DFT results

Cd2B5O9At·H2O (No. 1) | crystal optics for second-harmonic generation (r²SCAN's bands, shifted to HSE06's gap) | shortest phase-matched second-harmonic wavelength 376 nm | Δn(1064 nm) 0.086 | Poynting-vector walk-off ρ (optimal PM direction, λ = 1064 nm) 1.8 °
La3BiO4Br4 (Pmm2) | crystal optics for second-harmonic generation (r²SCAN+rVV10's bands, shifted to HSE06's gap) | shortest phase-matched second-harmonic wavelength 404 nm | Δn(1064 nm) 0.101